DFT results

HfCs<sub>2</sub>F<sub>4</sub>Cl<sub>2</sub> (No. 12); HSE06; lattice constant a: 13.26 Å; lattice constant b: 6.550 Å; lattice constant c: 5.538 Å
La4RuZn2 (C2/m), Pd substituting for Ru, 1 in 4; r2SCAN; density of states within about 0.4 eV of the Fermi level: 0.863 states/eV per atom
Pt<sub>2</sub>Rh<sub>7</sub> (No. 162), (0001) surface, 13.2 Å thick; mBEEF; density of states within about 0.2 eV of the Fermi level: 1.456 states/eV per atom
AuAs<sub>2</sub>F<sub>12</sub> (No. 2); OFR2; density of states within about 0.4 eV of the Fermi level: 0.180 states/eV per atom
AlGaNP (No. 26), (110) surface, 6.1 Å thick; HSE06; ionization energy: 6.20 eV
NiCo<sub>5</sub>PdMn (No. 38); PBEsol+DMFT; largest lasting moment of a d shell in the paramagnet: 3.338 μB; largest instantaneous moment of a d shell: 3.557 μB
Y<sub>6</sub>As<sub>5</sub>Bi (No. 12), O<sub>i</sub><sup>0</sup>, 36-site supercell; LDA; density of states within about 0.4 eV of the Fermi level: 0.140 states/eV per atom
AlIr<sub>2</sub>NbSr (No. 119), Ir<sub>i</sub><sup>0</sup>, 25-atom simulation cell, with respect to the elemental phases; BLYP (remark: doubtful: it includes the strain energy of another functional's geometry); formation energy: 2.33 eV
SnY<sub>2</sub>C (No. 194), (11-20) surface, 5.4 Å thick; r2SCAN; mean distance to the nearest neighbour: 2.502 Å; distance between the film's outermost nuclei: 3.479 Å; shortest distance between two atoms: 2.291 Å
MgCdZn2S4 (I-42m); PBEsol; mean electronic relative permittivity: 5.560; long-wavelength refractive index (mean over directions): 2.358; birefringence (extraordinary less ordinary index): -0.003
ScSeS (No. 2), (100) surface, 3.7 Å thick; HSE06; surface energy: 0.54 J/m2
CoNi4Cu3 (P2/m), neutral N interstitial, 32-atom cell, from the pure elements; PBEsol; formation energy: -0.05 eV